AgAl2 (I4/mmm) | DFT (PBEsol) | density 5.49 g/cm³ | states at Fermi level 0.37 per eV per atom
Zr2ReRh (Fm-3m) | r2SCAN meta-GGA | density 11.07 g/cm³ | energy above competing phases 40 meV/atom | states at Fermi level 0.25 per eV per atom
Ba2Nb5O9 (P4/mmm) | r2SCAN meta-GGA | density 6.86 g/cm³ | energy above competing phases -11 meV/atom | cohesive energy 6.68 eV/atom | states at Fermi level 0.14 per eV per atom
Ag2HgI4 (I-42m) | r²SCAN+rVV10 | density 6.00 g/cm³ | energy above competing phases 8 meV/atom | cohesive energy 2.13 eV/atom; vs lab value: Ag2HgI4 (I-4): density 6.1 g/cm³ (298 K)
ordered Na0.5Li0.5S (P63/mmc) | r2SCAN meta-GGA | density 2.01 g/cm³ | energy above competing phases 44 meV/atom | cohesive energy 3.18 eV/atom
Ac2Ge2O7 (Cmc21) | r2SCAN meta-GGA | density 8.15 g/cm³ | energy above competing phases 88 meV/atom | cohesive energy 5.88 eV/atom
TiVSiC (P-3m1) | r2SCAN meta-GGA | density 4.80 g/cm³ | energy above competing phases 67 meV/atom | cohesive energy 6.13 eV/atom | states at Fermi level 0.38 per eV per atom
Be2BrF3 (C2) | r2SCAN meta-GGA | density 2.68 g/cm³ | energy above competing phases 23 meV/atom
ThCBr (C2/m) | r²SCAN+rVV10 | density 7.63 g/cm³ | energy above competing phases -85 meV/atom | cohesive energy 6.44 eV/atom | states at Fermi level 0.38 per eV per atom
B1 AgBr | vdW-DF-cx | density 6.71 g/cm³ | energy above competing phases -22 meV/atom; vs lab value: density 6.47 g/cm³ (face centered cubic)
YTh3 (R-3m) | r2SCAN meta-GGA | density 10.08 g/cm³ | energy above competing phases 28 meV/atom | cohesive energy 5.46 eV/atom | states at Fermi level 1.24 per eV per atom
Be(OH)2 (P-3m1) | r²SCAN+rVV10 | density 2.38 g/cm³ | energy above competing phases 252 meV/atom | cohesive energy 4.46 eV/atom; vs lab value: Be(OH)2 (P212121): cohesive energy 517.98 kcal/mol (single crystal, atomization enthalpy at 298.15 K); Be(OH)2 (behoite (β), P212121): density 1.92 g/cm³
Li3P (P63/mmc) | DFT-LDA | density 1.57 g/cm³; vs lab value: density 1.43 g/cm³ (hexagonal)
ZrNF (R-3m) | r2SCAN meta-GGA | density 5.84 g/cm³ | energy above competing phases 40 meV/atom | cohesive energy 6.58 eV/atom
D023 Cu3Zn | r2SCAN meta-GGA | density 8.92 g/cm³ | energy above competing phases -23 meV/atom | cohesive energy 3.37 eV/atom | states at Fermi level 0.24 per eV per atom
Na2LiF3 (P-3m1) | DFT (PBEsol) | density 2.79 g/cm³
Rb7CaLu6F27 (Immm) | r2SCAN meta-GGA | density 4.51 g/cm³
ThRhP (P-6m2) | r2SCAN meta-GGA | density 10.27 g/cm³ | cohesive energy 6.37 eV/atom | states at Fermi level 0.309 per eV per atom
RbCu4SeS2 (Cmcm) | r²SCAN+rVV10 | density 5.04 g/cm³ | cohesive energy 3.73 eV/atom | states at Fermi level 0.297 per eV per atom
Zn2NF (Pmc21) | r2SCAN meta-GGA | density 4.99 g/cm³ | cohesive energy 3.16 eV/atom
SrHF (P-62m) | r2SCAN meta-GGA | density 4.23 g/cm³ | energy above competing phases 41 meV/atom | cohesive energy 4.08 eV/atom
TlPd2Se3 (R-3m) | r²SCAN+rVV10 | density 7.77 g/cm³ | energy above competing phases 11 meV/atom | cohesive energy 3.66 eV/atom
NaIn2Cl3 (Cmmm) | r²SCAN+rVV10 | density 3.74 g/cm³ | energy above competing phases 39 meV/atom | cohesive energy 3.08 eV/atom
Fe3AuN (Pm-3m) | r2SCAN meta-GGA | density 10.75 g/cm³ | energy above competing phases -13 meV/atom | cohesive energy 4.53 eV/atom | states at Fermi level 0.48 per eV per atom
Ba2Ni2S (P63/mmc) | r2SCAN meta-GGA | density 5.44 g/cm³ | energy above competing phases 176 meV/atom | cohesive energy 4.07 eV/atom | states at Fermi level 0.07 per eV per atom
K3Al2As3 (P21/m) | r²SCAN+rVV10 | density 3.02 g/cm³ | energy above competing phases -69 meV/atom | cohesive energy 3.15 eV/atom
Li2IrF (R-3m) | r2SCAN meta-GGA | density 8.48 g/cm³ | states at Fermi level 0.33 per eV per atom
Na3LuF6 (Cm) | r²SCAN+rVV10 | density 4.68 g/cm³ | energy above competing phases 73 meV/atom | cohesive energy 4.85 eV/atom
Th3Sb4 (I-43d) | r2SCAN meta-GGA | density 9.26 g/cm³ | energy above competing phases -85 meV/atom | cohesive energy 5.09 eV/atom
cubic CsK2Sb | r²SCAN+rVV10 | density 3.54 g/cm³ | energy above competing phases -33 meV/atom | cohesive energy 1.95 eV/atom
ScFeZnGa4 (P4/mmm) | r2SCAN meta-GGA | density 6.58 g/cm³ | cohesive energy 3.42 eV/atom | states at Fermi level 0.417 per eV per atom
BaPd2P2 (I4/mmm) | DFT (PBEsol) | density 6.81 g/cm³ | states at Fermi level 0.67 per eV per atom